CAM-B3LYP gives ordered Cd0.5Hg0.5S (Cmmm) (remark: doubtful: it includes the strain energy of another functional's geometry) a ΔH_mix relative to HgS (P42/mnm) and CdS (P42/mnm) of 3.126 meV/atom.